At the r2SCAN meta-GGA level, CaLaIn2 (space group Fm-3m) shows a Ca 3d partial density of states at the Fermi level per eV per Ca atom of 0.43, a La 5d partial density of states at the Fermi level per eV per La atom of 0.70, a La 4f partial density of states at the Fermi level per eV per La atom of 0.15, an In 5s partial density of states at the Fermi level per eV per In atom of 0.044 and an In 5p partial density of states at the Fermi level per eV per In atom of 0.47.
At the r2SCAN+SOC level, La4SiO8 (space group Pnma, #62) shows an energy separation of the spin-split valence bands of 0.00 meV, a valence-band spin-splitting coefficient α of 0.00 eV Å, a spin-orbit-induced spin splitting in the conduction band of 0.00 meV and a spin-splitting strength α in the conduction band of 0.00 eV Å.
At the r2SCAN meta-GGA level, Y3Ru3Ga8 (space group Immm, #71) shows a real permittivity ε′ at 633 nm of 0.29 and a dielectric loss factor ε″ at 633 nm wavelength of 18.
According to r2SCAN shifted to the HSE06 gap, Rb2HgO2 (space group I4/mmm, #139) has a refractive index in the long-wavelength limit of 1.79, an electronic dielectric constant of 3.19, a n(589 nm) of 1.83, a birefringence in the long-wavelength limit of 0.328, a birefringence Δn at 589 nm of 0.378 and a V_d of 23.
According to r2SCAN+rVV10, Cs2LiBiBr6 (space group Fm-3m) has an average QTAIM atomic volume of Cs of 39.6 Å³, an average QTAIM atomic volume of Li of 3.9 Å³, an average QTAIM atomic volume of Bi of 21.0 Å³ and an average QTAIM atomic volume of Br of 39.2 Å³.
At the r2SCAN meta-GGA level, La5Mg4In (space group P4/mmm, #123) shows a J_s of 0.00 T and a P(E_F) of 3 %.
At the r2SCAN+U+rVV10 shifted to the HSE06 gap level, K2Fe2O(C2O4)2Cl2·4H2O (space group Fdd2, #43) shows a refractive index in the long-wavelength limit of 1.67, an electronic dielectric constant of 2.77, a n(589 nm) of 1.70, a birefringence in the long-wavelength limit of 0.053, a birefringence Δn at 589 nm of 0.069 and a V_d of 24.
According to r2SCAN+rVV10, C6H16AuBF4N4 (space group C2/c, #15) has an electron band mass of 0.78 m0.